Computed values

[PBEsol on HSE06 geometries] diamond cubic elemental silicon, substitutional Te neighboring substitutional Te, charge +1, spin 1/2, about C3v symmetry, nucleus: Si with 3 Si at 2.33 to 2.35 Å and 1 Te at 2.57 Å, 4.88 Å from the atom with the most spin, mean of 3 alike (remark: probably depends on the cell's size; the isotropic part lacks core polarization): ²⁹Si isotropic hyperfine coupling constant = -2.11 MHz, ²⁹Si dipolar hyperfine coupling T (A∥ = a_iso + 2T) = -0.92 MHz
[r²SCAN+rVV10] shorted thin-film capacitor of wurtzite-structured Ga0.67Sc0.33N(0001) with C-terminated TaC(111) as top and bottom electrodes, thickness 8 cation layers, zigzag-chain ordering of the minority cation, B1-TaC strained to the film's in-plane lattice, single domain, abrupt interfaces, P pointing from the first layer to the last (remark: not checked against measurements): out-of-plane polar off-centering of cations relative to anions in cation plane 1 = 0.47 Å, out-of-plane polar off-centering of cations relative to anions in cation plane 2 = 0.59 Å, out-of-plane polar off-centering of cations relative to anions in cation plane 3 = 0.59 Å, out-of-plane polar off-centering of cations relative to anions in cation plane 4 = 0.59 Å, out-of-plane polar off-centering of cations relative to anions in cation plane 5 = 0.59 Å, out-of-plane polar off-centering of cations relative to anions in cation plane 6 = 0.59 Å
[RPBE] regular Al–O bond, near-interface, Al2SiO5 on GaN(0001), 1.4 Å into the amorphous Al2SiO5 from interface 1, the Ga face, (0001), of GaN against Al2SiO5, total charge 0, reaction: among the atoms of Al-O + HF, a step that breaks O-H, O-Al, O-Al, Al-F, Al-O and Al-F and forms O-H, Al-O, Al-F and Al-O (remark: one path at one site in one model; a more direct path may be much lower; an end point may not be fully relaxed; more than one step, with one saddle converged; the path dips below its end; not checked against measurements): activation energy for the reverse reaction, E_a,r = 0.61 eV
[HSE06] quartz (silicon(IV) oxide) in P3221, P-on-Si substitution neighboring a native O interstitial, total magnetization (μB): 1 for q = 0, 0 for q = -1, metastable minimum for q = -1 (remark: such energies were too low in their lab check): photon energy of vertical emission on electron capture at charge 0, if radiative = 2.35 eV, vertical photoionisation energy for electron release from charge state -1 = 5.64 eV, vertical emission energy for radiative hole capture at charge state -1 = 2.18 eV, vertical hole photoionization energy of the defect in charge state 0 = 5.47 eV
[HSE06 on r²SCAN geometries] amorphous In-Ga oxide (In:Ga = 1:5), O atom (bonded to 4 Ga at 1.96 to 2.19 Å), defect-free, quenched sample 3 (remark: such values missed their lab check; a learned potential made the glass): electric quadrupole coupling constant C_Q of the O-17 nucleus = -2.12 MHz
[ωB97M-V//r²SCAN+rVV10] hydroxylated bixbyite Y2O3(111) surface with a bridging OH density of 3.1 nm⁻², reaction O-H* + SiH3(NiPr2) → O-SiH3* + HNiPr2 (first ligand exchange), surface supercell of 1.94 nm² (remark: r2SCAN+rVV10 missed its lab check on barriers; a higher saddle may lie on the way): surface reaction barrier from the adsorbed reactant, E_act = 1.10 eV, transition-state energy relative to the separated reactants = -0.26 eV, reverse barrier from the adsorbed products = 0.67 eV
[rev-vdW-DF2] reaction Zr(CH3CH(CH2)CH3)CpCl2* → Zr(CH3C(CH2)CH3)CpCl2* + H* on Al-terminated D023-ZrAl3(110) (remark: this method missed its lab check; the barrier may be too low, as DFT didn't follow the whole path): activation energy from the adsorbed reactant = 0.49 eV
[r2SCAN] In-Ga-Zn oxide (amorphous, 5:1:3 metal atomic ratio), O atom (bonded to 1 In and 3 Zn; 3.98 Å from the defect) at interstitial H (charge -1; as a hydroxyl; nearest metals In at 2.5 Å, In at 2.5 Å, Zn at 2.5 Å, In at 2.6 Å and In at 2.7 Å) (remark: not checked against measurements; a learned potential made the glass; it may ionize in a larger cell; metals trap two of the electrons, and in HSE06 such forms are almost never as stable as charge +1; includes a lasting rearrangement of the glass; without the cell's charged background, about 0.2 eV higher per unit of positive charge; with the core hole its sign may differ): O 1s XPS binding energy shift (initial-state approximation) referenced to the mean of all O sites in the defect-free film = -0.05 eV, initial-state ΔBE(O 1s) vs. the same atom without the defect = 0.00 eV
[DD-PBE0 on r²SCAN geometries] an extra Au atom in amorphous HfO2, charge +1, mean over cells (remark: not checked against measurements; a learned potential made the glass; may be too low, as a lower state was found; a lower path may be missing): diffusion barrier for 10 Å of travel starting at the global-minimum site = 3.06 eV
[LC-ωPBE-D3(BJ)/SMD//B3LYP-D4] aqueous cleavage of the Si-O bond of Si(CH3)(OH)2-OSiH3 (a cluster model of a low-k organosilicate) by water (helped by F⁻), with 3 extra explicit water molecules and 1 M etchant, via an associative route (remark: this method missed its lab check): ΔG‡ at 25 °C (maximum rise in G from the reactants or any prior minimum) = 91.2 kJ/mol, per-bond log10 TST rate (rate in s⁻¹) for 1 M etchant at T = 25 °C = -3.2
[RPBE on r²SCAN geometries] Zn on Zr's site in amorphous ZrB2, mean over sites (remark: not checked against measurements; a learned potential made the glass; some hops differ from the host atom's; only 1 site gave a value; sites were chosen for an easy hop of the host's atom): activation energy of the vacancy hop relative to that of Zr itself (difference in barriers minus vacancy binding) = -0.48 eV
[PBEsol] a 6-atom Rh cluster on bare IrO2(110), lowest form found, unreacted with the surface (remark: the same calculation in r2SCAN+rVV10 missed its lab check; the thin slab distorts): average adatom–adatom binding energy per atom of the cluster, isolated-adatom reference (positive = attractive) = 1.12 eV, energy to remove one atom from the cluster as an isolated adatom = 0.78 eV, excess energy per atom relative to the bulk metal = 1.27 eV, E_b/n relative to isolated gas-phase atoms (positive = bound) = 5.40 eV, energy required to break up into separate 4- and 2-atom clusters on the surface = 1.01 eV, energy required to break up into separate 3- and 3-atom clusters on the surface = 2.27 eV
[rev-vdW-DF2 on r²SCAN+rVV10 geometries] amorphous phase of GeS2, one Cl2 molecule, closest guest–host pair Cl···S at 2.82 Å, in one cell's bottleneck centred 2.29 Å from the nearest atom of the glass without the guest (remark: not checked against measurements; a learned potential made the glass; for the intact gas, which may also react with the glass): permeation barrier (highest point on the lowest-barrier path through the glass, relative to the free gas) = 0.97 eV, bottleneck energy of the easiest diffusion path through the glass, relative to the most stable site = 1.55 eV
[rev-vdW-DF2 with HSE06 band edges] Al7BN8 in Cm, Li on B's site, an ordered alloy, with the pure elements as reservoirs (remark: not converged with the cell's size; not checked against measurements): defect formation energy with E_F halfway between the VBM and CBM = 0.57 eV, favored charge state for the Fermi level at the gap center = -2 e
[PBE0-D3(BJ)/SMD//B3LYP-D4] the aqueous cleavage of the Si-F bond of Si(OH)3-F by OH⁻, 2 further explicit waters, etchant at 1 mol/L, associative path (remark: this method missed its lab check; the change with temperature is unreliable): per-bond log10 TST rate (rate in s⁻¹) for 1 M etchant at T = 80 °C = 5.0
[r²SCAN on HSE06 geometries] monoclinic zirconium(IV) oxide in P21/c, Ga-on-Zr substitution neighboring a missing O atom, net charge 0, electron spin 1/2, host O site with 3 bonds to Zr averaging 2.09 Å, symmetry close to C1 (remark: this charge is never the stable one): total spin population on the Ga atoms = 0.11 electrons, total spin population on the O atoms = 0.34 electrons, total spin population on the Zr atoms = 0.55 electrons
[HISS] 4H-SiC in P63mc, Mg on Si's site next to Si on C's site, on the quasi-cubic site of C and the quasi-cubic site of Si, net spin 0 μB at charge 0 and 1 μB at charge -1 (remark: such values missed their lab check): ΔE_rel at q = 0, initial geometry q = -1 = 0.38 eV, Huang–Rhys factor S for relaxation in charge state 0 from the geometry of charge state -1 = 7.7, ħω_eff, charge state q = 0, along the 0/-1 configuration coordinate = 42 meV, ΔE_rel at q = -1, initial geometry q = 0 = 0.42 eV, Huang–Rhys factor S for relaxation in charge state -1 from the geometry of charge state 0 = 8.2, ħω_eff, charge state q = -1, along the 0/-1 configuration coordinate = 44 meV
[r2SCAN] GaSb in F-43m, under a constant hydrostatic pressure of 8 GPa, in shear on (111) along [11-2], other stresses relaxed, stress and strain counted from the hydrostatic state: ΔV/V_0 at shear strain γ = 1.4% = 0.0 %, ΔV/V_0 at shear strain γ = 3.5% = 0.0 %, ΔV/V_0 at shear strain γ = 7% = -0.1 %, ΔV/V_0 at shear strain γ = 10.5% = -0.2 %, ΔV/V_0 at shear strain γ = 14% = -0.5 %, ΔV/V_0 at shear strain γ = 17.5% = -0.8 %
[PBEsol] vanadium disilicide (VSi2) in P6222, site-exchange disorder, degree of long-range order 0.50 on a scale from 0 (random) to 1 (ordered), ferromagnetic initial guess (remark: the lattice partly rebuilt itself on relaxing; a cell changed shape, which a film might not allow): density of states at the Fermi level = 0.54 states/(eV atom), excess energy per atom over the defect-free crystal = 0.354 eV/atom
[r²SCAN+rVV10//rev-vdW-DF2] surface reaction Ni(tmeda)Cl2(a) + Al(CH3)2(a) → Ni(tmeda)Cl(a) + Al(CH3)2Cl(a) on a slab of Al-terminated NiAl(100), tmeda: tetramethylethylenediamine (remark: the same calculation in rev-vdW-DF2 missed its lab check; the barrier may be far too high, as the path may not begin at the reactant's lowest pose; only an estimate, as no saddle converged): E_act vs. separately adsorbed reactants = 1.05 eV
[rev-vdW-DF2] adsorbed cyclo-C(C)CHCHCHCH on the Si-terminated (210) surface of HfSi (indexed with b < c < a): adsorbate net charge from Bader charge analysis = -1.74 e, work function change upon adsorption at one adsorbate per 1.07 nm² = -0.22 eV, highest harmonic vibrational frequency of the adsorbate = 3145 1/cm
[LDA] bilayer of BiTeCl (Te-Bi-Cl from the bottom) in AbC AbC stacking, site order: bottom to top, uppercase = anion (remark: not checked against measurements): VBM energy with the top-side vacuum level set to zero = -6.925 eV, energy of the conduction band bottom with the top-side vacuum level set to zero = -5.903 eV
[r2SCAN] germanium-doped c-BN (F-43m) (Ge on 3.12% of N sites, 2.7×10²¹ Ge atoms per cm³), periodic dopant array, charge state q = 0, cell fixed to the undoped r2SCAN lattice, local symmetry 3m, no SOC (remark: not checked against measurements; another form is close in energy, and other methods may prefer it; one dopant per cell can't show mixed charge states): number of free carriers per dopant atom in the host bands = 0.00
[r²SCAN+rVV10] single Hf atom on freestanding monolayer 1H-MoSe2 with an O_Se substitutional defect in the upper face, adsorbed from below (remark: this method missed its lab check): out-of-plane position relative to the sheet center plane = -2.61 Å
[HSE06 on r²SCAN geometries] amorphous gallium zinc oxide with an atomic Ga:Zn ratio of 2:1, O atom (bonded to 3 Ga; 2.60 Å from the defect) at an O vacancy with one H 3.0 Å away (charge -1; as H on metal; the missing O was bonded to 2 Ga and 2 Zn; the metals nearest to the vacant site are Ga at 1.1 Å, Ga at 1.7 Å, Zn at 2.5 Å, Ga at 3.2 Å and Zn at 3.4 Å) (remark: such values missed their lab check; a learned potential made the glass; metals trap two of the electrons; includes a lasting rearrangement of the glass): electric quadrupole coupling constant C_Q of the O-17 nucleus = 5.63 MHz
[HSE06] ordered In0.75Al0.25As in P-43m, Ir-on-Al substitution, chemically ordered alloy (remark: spin-orbit coupling matters here, and is left out; less sure for a partly filled d or f shell): transition level ε(+/0) measured from the VBM = 0.63 eV, transition level ε(+/0) measured down from the CBM = 0.40 eV, transition level ε(0/−) measured from the VBM = 0.92 eV, transition level ε(0/−) measured down from the CBM = 0.12 eV
[r2SCAN] elemental ruthenium (Ru) in P63/mmc, substitutional Cu-S pair (both on Ru sites), 2.99 Å pair in a 96-site cell, parent sites 2.65 Å apart, 2 host atoms common to both first shells (remark: this method missed its lab check on indium's pairs in Cu and Ag): binding energy (positive for attraction) = 0.393 eV
[RPBE] Mn substituting for Al at the Σ3 (112)[1-10] symmetric tilt grain boundary in CsCl-type IrAl, one solute atom per 0.88 nm² (remark: not checked against measurements): E_seg at the most stable segregation site, relative to a substitutional site in bulk IrAl (negative if bound) = -0.06 eV
[HSE06] interstitial O near the HfO2/Si(001) interface, 0.5 Å into the amorphous HfO2 from interface 1, the upper (001) face of Si against HfO2, bonded to 1 Hf + 2 Si at charge 0, bonded to 1 Hf + 1 Si at charge -2, Fermi level at the VBM of Si, against O2 molecules (remark: one site in one model; the defect moves or rebonds away from this site; not converged with the cell's size; not checked against measurements): defect formation energy in charge state 0 = -4.28 eV
[PBEsol] Zn replacing Cu at the Σ5 [001](310) symmetrical tilt boundary of fcc Cu, Zn boundary coverage Γ = 1/(0.20 nm²), extension normal to the boundary at 0 K with the in-plane lattice clamped, bicrystal with 40 sites, least width 3.6 Å and 12 Å between adjacent boundaries (remark: not checked against measurements; too small to tell from the scatter between runs): segregation-induced change in ideal GB tensile strength relative to the clean GB = 0.1 %
[r2SCAN] nickel (Ni) in Fm-3m, fully relaxed (001)[110] shear deformation (remark: past the first instability in PBEsol): Cauchy shear stress at 17.5% shear strain = 18.2 GPa, Cauchy shear stress at 21% shear strain = 19.0 GPa, Cauchy shear stress at 24.5% shear strain = 19.2 GPa, Cauchy shear stress at 28% shear strain = 19.0 GPa, Cauchy shear stress at 31.5% shear strain = 18.1 GPa
[r²SCAN+rVV10] OSG network (SiCOH) of composition Si22C22O33H66 with as many CH3 groups as silicon atoms, reaction Si-CH3 + CH3OH → Si-OCH3 + CH4 of one molecule with one Si-CH3 bond, at one 1.85 Å bond picked for a low product, with the attacked Si bonded to 3 O and 1 C, and the leaving C to 3 H and 1 Si at angles of 111°, 111° and 112° to the bond, at the transition state (remark: the glass is a bond-switching model): Bader charge on the attacked Si atom = 3.20 e, Bader effective charge of the departing C atom = -0.64 e, q_Bader(O of the molecule) = -1.33 e, q_Bader(transferred H) = 0.57 e